HSE06+D3(BJ) gives C<sub>6</sub>H<sub>16</sub>Al<sub>2</sub>Cl<sub>4</sub>N<sub>2</sub> (space group P-1, no. 2) (at p = 1.5 GPa) (remark: doubtful: the cell isn't fully relaxed) an electron effective mass of 0.85 m_e.

DFT-PBEsol predicts that Pd<sub>8</sub>Te (space group I4/mmm, no. 139) (under uniaxial strain of +1.5% in the [110] direction) has a DOS within ~0.2 eV of E<sub>F</sub> of 1.038 states/eV per atom, an E<sub>strain</sub> of 0.433 meV per atom and a σ<sub>uniaxial</sub> (tensile > 0) of 0.744 GPa.

DFT (r2SCAN) predicts that RhPd<sub>8</sub> (space group I4/mmm, no. 139) ((001) plane strained biaxially by +2.25%, remaining dimensions unchanged) has an avg. NN distance r<sub>NN</sub> of 2.778 angstrom, a shortest Pd–neighbor distance in the first coordination shell of 2.775 angstrom and a longest Pd bond length in the first coordination shell of 2.854 angstrom.

DFT (r2SCAN) predicts that Pd5Mg (space group C2/m) has a V/N of 15.1 A^3/atom.